Computed values

Task: estimate the DFT-PBEsol result for randomly distributed V vacancies in vanadium disilicide (P6222) (defect-to-lattice-site ratio 12.2:100, corresponding to 37% of the vanadium positions).
Answer: d_min(V–V) 2.95 Å, closest V···Si contact 2.38 Å and d_min(Si–Si) 2.31 Å